{"formula": "gaseous WFCl4", "case": "name: tetrachlorofluorotungsten", "xc": "binary-encounter-Bethe (BEB) theory on G0W0 levels//ωB97X-D3(BJ)", "remark": "not checked against measurements", "total electron-impact ionization cross section at 10 eV [Å²]": 0.0697, "total electron-impact ionization cross section at 12 eV [Å²]": 0.319, "total electron-impact ionization cross section at 15 eV [Å²]": 2.38, "total electron-impact ionization cross section at 20 eV [Å²]": 6.95, "total electron-impact ionization cross section at 30 eV [Å²]": 13.1, "total electron-impact ionization cross section at 50 eV [Å²]": 18.0}
{"formula": "gaseous YH2(OH)", "case": "name: dihydrido(hydroxo)yttrium", "xc": "binary-encounter-Bethe (BEB) theory on G0W0 levels//ωB97X-D3(BJ)", "remark": "not checked against measurements", "total electron-impact ionization cross section at 10 eV [Å²]": 0.220, "total electron-impact ionization cross section at 12 eV [Å²]": 1.11, "total electron-impact ionization cross section at 15 eV [Å²]": 2.62, "total electron-impact ionization cross section at 20 eV [Å²]": 4.54, "total electron-impact ionization cross section at 30 eV [Å²]": 6.59, "total electron-impact ionization cross section at 50 eV [Å²]": 8.04}